Formula	Symmetry	Theory	Mean distance from the Ga site to its 4 nearest neighbours [Å]
CsGaSe3	Cc	DFT-HSE06	2.413
GaBAs2	Cm	DFT-r2SCAN	2.386